RPBE + defect scattering theory gives the rearranged defect that began as C on Al's site in Nb3Al in Pm-3n (remark: not checked against measurements; the lattice has imaginary phonons in one or more functionals; may not be converged with the cell's size; a host atom left its site as it relaxed; probably only metastable against splitting into two defects) a dilute-limit defect resistivity per at.% of 53.5 μΩ cm per at.%. HSE06 ΔSCF on r2SCAN+rVV10 geometries predicts that a C atom (in a molecule with no bond to the surface; bonded to N and 2 C; C-N 1.35 Å, C-C 1.40 to 1.41 Å) of intact adsorbed benzotriazole on (101)-oriented α-cristobalite SiO2 with surface concentrations of 2.4 × 10¹⁴ OSi(CH3)3/cm² and 2.4 × 10¹⁴ OH/cm² (coverage 0.61 per nm²) (remark: its lab check passed, but had no case like this; one of several forms of this termination) has a C 1s binding energy (referenced to the vacuum level of the adsorbate-free surface, calibrated to one measured line) of 291.06 eV. HSE06 ΔSCF on r2SCAN+rVV10 geometries gives a C atom (in C6H15InN; bonded to 2 H, N and C) of the adsorbed product of the step O-H* + InMe2(dmp) → O-InMe(dmp)* + CH4 (dmp = 3-dimethylaminopropyl) on hydroxylated wurtzite ZnO(0001), with 5.6 bridging OH per nm² (coverage 0.92 per nm²) (remark: not checked against measurements; the slab has an unscreened polarization field; the product may have lower forms) a core-level C 1s binding-energy shift (relative to C bonded to 2 H, N and C in gaseous InMe2(dmp)) of -2.01 eV. r2SCAN+rVV10 gives threefold-coordinated Si with back bonds to one Ge, one O and one Si near the interface of HfO2/SiO2 on Si-strained Si0.5Ge0.5(001) (0.7 Å into the Si0.5Ge0.5 from interface 1, the upper (001) face of Si0.5Ge0.5 against SiO2, total charge 0, reaction: Si• + HCl → Si-Cl + H) (remark: one path at one site in one model; the released atom ends up bonded, not free; not checked against measurements) an energy of the initial state with respect to the neutral dangling bond plus free HCl of 0.27 eV. PBEsol on HSE06 geometries predicts that a Ge–Ge defect pair (GeAl–GeAl) in aluminum nitride (charge +1, spin 1/2, about Cs symmetry) (remark: this charge is never the stable one) has a total spin population on the Al atoms of 0.14 electrons, a total spin population on the Ge atoms of 0.28 electrons and a total spin population on the N atoms of 0.58 electrons. PBEsol predicts that the band of the torsion of CH3 bonded to N (4 modes per cell) at the reacting site after the step Hf(NMe2)4 → Hf(NMe2)3* + NMe2* on Ir(111) (clean) (1.0 nm² cell) (remark: such values missed their lab check in r2SCAN+rVV10; the product may have lower forms) has a harmonic freq. (intensity-weighted avg.) of 306 cm^-1. r2SCAN gives a Ga atom (with a share of the trapped electrons; neighbours O at 1.86, 1.88 and 1.94 Å; nearest metal In at 3.07 Å; 1.67 Å from the defect) at an O vacancy (charge 0; the missing O was bonded to 2 In and 2 Ga; nearest metals Ga at 1.7 Å, In at 1.9 Å, Ga at 2.6 Å, In at 2.7 Å and Ga at 3.6 Å) in amorphous In-Ga-Zn-O (In:Ga:Zn = 2:3:1) (remark: not checked against measurements; a learned potential made the glass; with the core hole its sign may differ) an initial-state ΔBE(Ga 1s) vs. the Ga mean in the defect-free film of -0.33 eV and an initial-state contribution to the Ga 1s binding energy shift, referenced to the same atom with no defect present of 0.10 eV. B3LYP-D4/C-PCM predicts that the third transition state in the aqueous cleavage of the B-O bond of B(OH)2-OSi(OH)3 (a cluster model of borosilicate glass) by acid hydrolysis with H3O⁺ (4 further explicit waters, etchant at 1 mol/L, associative path; at this point: B-O breaks and H transfer) has a B–O distance to the leaving group of 1.856 Å and a magnitude of the imaginary vibrational frequency of 198 cm^-1. HSE06 on r2SCAN geometries predicts that a Zn atom (bonded to 4 O at 1.87 to 1.99 Å) in amorphous In-Ga-Zn oxide (In:Ga:Zn = 1:3:6) (defect-free, quenched sample 8) (remark: such values missed their lab check; a learned potential made the glass; the sign means little, as η is near 1) has a nuclear quadrupole coupling constant C_Q of ⁶⁷Zn of 21.0 MHz. RPBE//rev-vdW-DF2 gives the reaction Ta((CH3)3CN)(HN(CH3)2)(NH)* → Ta((CH3)3CN)(NH)* + HN(CH3)2* on N-terminated ε-TaN(10-11) (remark: the saddle is mainly another motion than the bond's breaking) an intrinsic activation energy of the surface step, from the adsorbed reactant of 1.22 eV. PBEsol gives Si atom migration along the coincidence-matched Ir(111)/TiN(111) heterointerface with N-terminated TiN (matched at 16:13 surface cells, rotated by 13.9°, TiN strained by 0.8% and 0.8%) (remark: the same calculation in r2SCAN missed its lab check; an idealized interface) a total activation energy for diffusion along [-101] of 1.62 eV, a total activation energy for diffusion along [1-21] of 1.62 eV, an activation energy difference relative to bulk diffusion, along the easiest direction of -1.98 eV and an activation energy of the triple product sδD_gb minus that of bulk diffusion (easiest direction) of -3.32 eV. r2SCAN predicts that an O atom (bonded to 1 In and 2 Ga; 2.58 Å from the defect) at interstitial H (charge -1; as a hydroxyl; nearest metals Zn at 2.4 Å, Zn at 2.5 Å, Ga at 2.9 Å, Ga at 3.2 Å and In at 3.3 Å) in amorphous In-Ga-Zn-O (In:Ga:Zn = 3:1:2) (remark: such values missed their lab check; a learned potential made the glass; it may ionize in a larger cell; metals trap two of the electrons, and in HSE06 such forms are almost never as stable as charge +1; includes a lasting rearrangement of the glass) has an oxygen-17 quadrupolar coupling C_Q of 5.54 MHz and an EFG asymmetry parameter η of 0.48. binary-encounter-Bethe (BEB) theory on Hartree-Fock orbitals with an ωB97M-V threshold predicts that gaseous FeH(CO) (name: carbonylhydridoiron) (remark: not checked against measurements) has a total electron-impact ionization cross section at 12 eV of 0.472 Å² and a total electron-impact ionization cross section at 15 eV of 1.13 Å². r2SCAN on HSE06 geometries predicts that a vacancy–Ga defect pair (VAs–GaAs) in gallium arsenide (charge 0, spin 1/2, about C1 symmetry, nucleus: Ga with 3 As at 2.43 to 2.51 Å and 1 Ga at 2.48 Å, 2.48 Å from the atom with the most spin) has a Voronoi spin population of the atom of 0.127 electrons. ωB97M-V/SMD//B3LYP-D4 gives Si-H bond cleavage in SiH(SiH3)2-H (Si cluster model) by aqueous HF (4 further explicit waters, etchant at 1 mol/L, associative path) (remark: this method missed its lab check; the change with temperature is unreliable) a Δ‡G at 80 °C (greatest increase from the reactants or any preceding local minimum) of 97.1 kJ/mol and a common logarithm of the transition-state theory (TST) rate per bond per second in 1 molar etchant at 80 °C of -1.5. transition-state theory on r2SCAN+rVV10 gives one Kr atom in vitreous Al2SiO5 (at one cell's bottleneck, in a ring of 3 Al, 4 Si and 7 O atoms, centred 0.95 Å from the nearest atom of the undisturbed glass, closest contact Kr to Al 2.56 Å) (remark: not checked against measurements; a learned potential made the glass; bonds of the glass change; uncertain by an order of magnitude or more; a real film may be far more permeable) a common logarithm of that cell's permeation coefficient in mol/(m s Pa) for a dilute gas at 25 °C of -70.8, a common logarithm of that cell's permeation coefficient in mol/(m s Pa) for a dilute gas at 200 °C of -50.0, a common logarithm of that cell's permeation coefficient in mol/(m s Pa) for a dilute gas at 400 °C of -39.4 and a common logarithm of that cell's permeation coefficient in mol/(m s Pa) for a dilute gas at 900 °C of -28.7.